DFT results

When Mg₅AgAu₆ (#71) is calculated with r²SCAN, the mean interband ε2 from 800 to 2500 nm is 29.
When Nb₅Au₂ (#139) is calculated with r²SCAN, the mean interband ε2 from 800 to 2500 nm is 39.
We ran r²SCAN on Zr₃RhIrIn₃ (#174) and found that its mean interband ε2 from 800 to 2500 nm is 41.
We ran r²SCAN on Ta₆V₇ (#166) and found that its mean interband ε2 from 800 to 2500 nm is 52.